Computed values

r²SCAN predicts that hexagonal FeGe (+2.4% uniaxial strain along [11-20], other dimensions held) has a net magnetic moment μ of 1.13 Bohr magnetons per atom. Experiment gives unstrained FeGe (B20, P213) a saturation moment per atom of 0.5 μB (bulk, field-saturated helimagnet). GGA-PBEsol gives tetragonal Ni$_{3}$Mn (I4/mmm, #139) a net magnetic moment μ of 1.10 Bohr magnetons per atom. Experimentally, Ni3Mn (Cu3Au type, Pm-3m) has a saturation moment per atom of 1.1 μB (0 K, ordered state). TM gives TlRuCrO6 (P312) a net magnetic moment μ of 0.46 Bohr magnetons per atom. HSE predicts that trigonal CrAgRb$_{2}$I$_{6}$ (P$\bar{3}$m1, #164) (spins alternating (10-10) planes) has a net magnetic moment μ of 0.00 Bohr magnetons per atom.